Simulation summary

RhPS (Pca21) by r²SCAN -> mean net atomic charge of Rh from Bader analysis 0.25 e, mean net atomic charge of P from Bader analysis 0.33 e, mean net atomic charge of S from Bader analysis -0.58 e